MgZnO2 (space group Cm) (+1% uniaxial strain along [100]) was studied in PET-OMat-S (machine-learned potential), where its strain energy equals 0.477 meV atom⁻¹ and its uniaxial tensile stress (negative in compression) equals 1.253 GPa.

Within DFT (LDA), SiO2 (space group Ama2) is found to have a harmonic mean of the directional hole effective masses of 3.849 m0.

NaAg4Br5 (space group C2/m) (+2.4% (001) biaxial strain) was studied in WC (remark: doubtful: it relaxed to a cell whose proportions differ from the given one's by over 8%), where its electron effective mass m* equals 0.20 m0.

TiNiSi2 (space group P4/mmm) (+3% equibiaxial strain in (001), other strain components zero) was studied in DFT-PBE, where its electronic DOS in a window of about ±0.2 eV centered on the Fermi energy equals 0.504 states/eV per atom, its strain energy equals 23.14 meV atom⁻¹ and its mean in-plane normal stress in the tension-positive convention equals 9.098 GPa.